Computed values

crystal	space group	case	functional	remark	result
ordered Ga0.75Al0.25N	P3m1, no. 156	[0001] axis strained uniaxially by +1%	GFN1-xTB (tight binding)	-	strain energy 0.697 meV/atom; longitudinal stress in uniaxial tension (+) or compression (−) 1.736 GPa
ordered GaSe0.25S0.75	P3m1, no. 156	biaxially strained by +1.5% in the (0001) plane, cell otherwise fixed	PET-OMat-S+D3(BJ) (machine-learned potential)	-	strain energy 4.149 meV/atom; mean in-plane normal stress in the tension-positive convention 1.907 GPa
SSeW	-	sheet, εxx = +1.5%, other strain components zero, x ∥ shortest lattice vector	PBEsol	-	strain energy 2.650 meV/atom; 2D uniaxial stress σ (positive in tension) 2.006 N/m
cubic diamond (carbon)	-	biaxially strained by +2% in the (001) plane, cell otherwise fixed	PBE+D3(BJ)	-	strain energy 15.97 meV/atom; mean in-plane normal stress in the tension-positive convention 22.07 GPa
titanium(III) oxide chloride	Pmmn, no. 59	(001)-plane biaxial strain: -1.5%	rVV10	doubtful	strain energy 4.285 meV/atom
Mg2Pt	P6222	+1% biaxial strain in the (10-10) plane	PET-OMat-S (machine-learned potential)	-	strain energy 1.635 meV/atom; mean in-plane normal stress in the tension-positive convention 1.363 GPa
HfPdPtSi2Zr	Pmc21, no. 26	(010)-plane biaxial strain: +0.8%	CHGNet 0.3.0 (machine-learned potential)	-	strain energy 0.526 meV/atom; mean in-plane normal stress in the tension-positive convention 0.655 GPa
ordered WSe1.25Te0.75	Cm, no. 8	biaxially strained by +1.6% in the (100) plane, cell otherwise fixed	PBE+D3(BJ)	-	strain energy 6.915 meV/atom; mean in-plane normal stress in the tension-positive convention 3.116 GPa
Cu6SnMoS8 (copper tin molybdenum sulfide)	Pm, no. 6	biaxially strained by +1% in the (001) plane, cell otherwise fixed	PET-MAD-S 1.6 (machine-learned potential)	-	strain energy 2.023 meV/atom; mean in-plane normal stress in the tension-positive convention 1.689 GPa
intermetallic Ti4TaNb2Al9	Pmmm, no. 47	biaxially strained by +3% in the (010) plane, cell otherwise fixed	PET-OMat-S (machine-learned potential)	-	strain energy 24.15 meV/atom; mean in-plane normal stress in the tension-positive convention 7.539 GPa
ordered Sn0.5Si0.125Ge0.375	Cm, no. 8	(001)-plane biaxial strain: +1.5%	PET-OMAD-S (machine-learned potential)	-	strain energy 3.336 meV/atom; mean in-plane normal stress in the tension-positive convention 1.248 GPa
ordered Hf0.25Ti0.75Si	Pm, no. 6	(001)-plane biaxial strain: +2.4%	PET-OMat-S (machine-learned potential)	-	strain energy 14.47 meV/atom; mean in-plane normal stress in the tension-positive convention 6.072 GPa